r²SCAN gives Ag8Zn4Al (C2/m) (no spin) a theoretical Eg of 0.00 eV. DD-RSH-CAM with spin-orbit coupling gives tetragonal silver orthosilicate (Ag4SiO4) (P4_2/n) a theoretical Eg of 2.50 eV.